First-principles data

HSE06+D3 predicts that SnIn2MgO6 (P-3m1, No. 164) (using the MgGa2SnO6 cell parameters) has a mean nearest-neighbor separation of 2.013 Å and an average of the 4 shortest interatomic distances from the In site of 1.999 Å.
DFT-PBEsol gives Ru6NiCo (Cmmm, No. 65) (using the CoNiCu6 cell parameters) a mean nearest-neighbor separation of 2.387 Å and an average of the 14 shortest interatomic distances from the Ru site of 2.614 Å.
DFT (r2SCAN) gives MgCu2SiSSe3 (Cm, No. 8) (using the Cu2MnSiSSe3 cell parameters) a mean nearest-neighbor separation of 2.271 Å and an average of the 4 shortest interatomic distances from the Mg site of 2.542 Å.
DFT-PBEsol gives Ga2Cu2Dy (I4/mmm, No. 139) (using the DyCu2Si2 cell parameters) a mean nearest-neighbor separation of 2.484 Å and an average of the 5 shortest interatomic distances from the Ga site of 2.356 Å.
DFT (r2SCAN) gives Sr2Zn3Al5 (P-4m2) (+3% biaxial strain in the (110) plane, other dimensions held) a mean nearest-neighbor separation of 2.806 Å, a shortest bond length from Al to its first coordination sphere of 2.647 Å and a longest Al bond length in the first coordination shell of 2.730 Å.
DFT (r2SCAN) predicts that MgSc3C (Cmmm) (on the lattice of MgSc3O) has a mean nearest-neighbor separation of 2.407 Å and an average of the 6 shortest interatomic distances from the C site of 2.243 Å.
DFT-PBEsol predicts that Co3Ni7 (Amm2) (+2% uniaxial strain along [100], other dimensions held) has a mean nearest-neighbor separation of 2.435 Å, a shortest bond length from Ni to its first coordination sphere of 2.427 Å and a longest Ni bond length in the first coordination shell of 2.495 Å.
r2SCAN+rVV10 predicts that HfSnSSe3 (Pm, No. 6) (using the SnTiSSe3 cell parameters) has a mean nearest-neighbor separation of 2.599 Å and an average of the 6 shortest interatomic distances from the Hf site of 2.624 Å.